Computed values

| Compound | Case | Theory | Remark | Result |
|---|---|---|---|---|
| bare Mo(110) slab | reaction [C4H7O]* + Mo(CO)6 → [C4H7O]Mo(CO)5* + CO at a full inhibitor layer of butanal (bound by butanal → C4H7O* + ½ H2; 5.9 per nm²), 1.54 nm² cell, gas at 10 Pa | transition-state theory on optB88-vdW//r2SCAN+rVV10 | not checked against measurements; from a constrained structure, not a true saddle; the final products' energy is unknown; with estimated vibrations | base-10 logarithm of the per-site net rate in s⁻¹ at 150 °C, assuming no competing reactions -42.6; base-10 logarithm of the per-site net rate in s⁻¹ at 250 °C, assuming no competing reactions -35.1; base-10 logarithm of the per-site net rate in s⁻¹ at 350 °C, assuming no competing reactions -30.0 |
| Mg-substituted wurtzite ZnO (50% cation-site substitution) | (0001) film at 0% biaxial strain, one quasi-random Zn24Mg24O48 cell, uniform polarization reversal through the layered hexagonal structure | PBEsol | the same calculation in r2SCAN+rVV10 missed its lab check; real films switch at far lower fields | intrinsic switching field from the maximum slope of the energy path, forward 21.0 MV/cm; intrinsic coercive field from max. dE/dP along the path, backward switching 21.1 MV/cm |
| cubic GaSb | Mo at an interstitial site | r2SCAN+rVV10 | the spin is unsure; a lower state may be missing | number of unpaired electrons per defect of charge +1 1; number of unpaired electrons per defect of charge 0 0.0; m_loc(Mo), q = +1, PAW-sphere projection 0.73 Bohr magnetons |
| bare α-Al2O3(0001) | C atom (bonded to 2 F and 2 C; one of 4 alike) of intact adsorbed octafluorocyclobutane, coverage 0.73 per nm² | PBEsol ΔSCF on r2SCAN+rVV10 geometries | not checked against measurements; less sure, as electrons probably drifted into a level that the hole pulls down | core-level C 1s binding-energy shift (relative to C bonded to 2 F and 2 C in gaseous C4F8) -0.15 eV |
| aqueous [Ag(CN)3]²⁻ | trigonal planar, singlet, ligand bound by 3 C; ligand, in any protonation state: cyanide | ωB97M-V/SMD//B3LYP-D4 with no outer waters | - | ε_HOMO -9.067 eV; LUMO energy (may be a diffuse state) 1.199 eV; ΔG_solv (implicit solvent) -678.5 kJ/mol; total dipole moment (COM origin) 0.14 D |
| Si40C44H60 model of a-SiC:H at 42 at% H | reaction Si-C + HF → Si-F + H-C of one molecule with one Si-C bond, at one 1.95 Å bond picked as typical, with the attacked Si bonded to 1 H and 3 C, and the leaving C to 4 Si at angles of 108°, 109° and 110° to the bond | r2SCAN on r2SCAN+rVV10 geometries | the same calculation in r2SCAN+rVV10 missed its lab check on reaction energies; the glass is a bond-switching model | ΔE_rxn (vs. free molecule + empty glass, negative = favourable) -0.67 eV |
| aqueous oxidation of the Si-C bond of Si(OSiH3)3-CH3 (a cluster model of a low-k organosilicate) by H2O2 with F⁻ | 3 further explicit waters, etchant at 1 mol/L, its parts already together, multistep oxidation | ωB97M-V/SMD//B3LYP-D4 | this method missed its lab check | G(reactant complex) − G(separated reactants) at 25 °C 28.3 kJ/mol; Gibbs energy of activation for TS1 measured from the separated reactants (Si-O formation and H transfer, 25 °C) 74.3 kJ/mol; Gibbs free energy of the intermediate (adduct) relative to the separated reactants at 25 °C 69.4 kJ/mol; Gibbs energy of the second transition state relative to the separated reactants (C-O forms, Si-C breaks, O-O breaks and H transfer, 25 °C) 157.9 kJ/mol; Gibbs free energy of the product complex relative to the separated reactants at 25 °C -310.2 kJ/mol |
| amorphous form of In2O3 | O atom (bonded to 4 In; to 3 In without the defect; 2.56 Å from the defect) at interstitial H (charge -1; as H on metal; nearest metals In at 1.9 Å, In at 2.0 Å, In at 2.8 Å, In at 2.8 Å and In at 3.1 Å) | r²SCAN | not checked against measurements; a learned potential made the glass; usually not the lowest form at this charge; includes a lasting rearrangement of the glass; without the cell's charged background, about 0.2 eV higher per unit of positive charge; with the core hole its sign may differ | initial-state O 1s core-level shift (CLS) from the mean O binding energy in the defect-free film -0.20 eV; initial-state ΔBE(O 1s) vs. the same atom without the defect -0.22 eV |
| gas-phase reaction Si(CH3)3(OCH(CH2N(CH3)2)(CH3)) → CH3CHCHN(CH3)CH3 + Si(CH3)3(OH) | - | PBE0-D3(BJ) | the same calculation in ωB97M-V missed its lab check on main-group barriers | enthalpy of activation at 298 K for a single step 253.4 kJ/mol; Eyring activation entropy at 298 K and 1 bar (single step) 16 J/(mol K) |
| amorphous Ta2O5 with 4.7 OH per 100 Å² of surface | reaction AcOH → OAc* + H* (by O-H scission; AcOH = acetic acid), 1.27 nm² cell, gas at 10 Pa | transition-state theory on HSE06-D3(BJ)//r2SCAN+rVV10 | r2SCAN+rVV10 missed its lab check on sticking probabilities; one patch of a glass that a learned potential made; the product can fall back, so it assumes a further step that takes 1 s; the slab has a lower form; with estimated vibrations | base-10 logarithm of the per-site net rate in s⁻¹ at 150 °C, assuming no competing reactions -4.8; base-10 logarithm of the per-site net rate in s⁻¹ at 250 °C, assuming no competing reactions -4.2; base-10 logarithm of the per-site net rate in s⁻¹ at 350 °C, assuming no competing reactions -5.4; base-10 logarithm of the per-site net rate in s⁻¹ at 450 °C, assuming no competing reactions -6.7 |
| aqueous conversion of [Ga(C2H3N3)(OH)(H2O)4]²⁺ (octahedral, singlet, ligand bound by 1 ring N, protonated at ring N) to [Ga(C2H3N3)(OH)(H2O)3]²⁺ (trigonal bipyramidal, singlet, ligand bound by 1 ring N, protonated at ring N) | balanced by liquid water; ligand, in any protonation state: 1,2,3-triazole | LC-ωPBE-D3(BJ)/SMD//B3LYP-D4 with no outer waters | not checked against measurements | standard ΔG at 25 °C 11.1 kJ/mol |
| gas-phase ion-pair formation e⁻ + Si(CH2Ph)F3 → Si(CH2Ph)F2⁺ (rearranged) + F⁻ + e⁻ | - | B2GP-PLYP-D3(BJ)//ωB97X-D3(BJ) | not checked against measurements | thermodynamic threshold energy at 0 K 10.41 eV |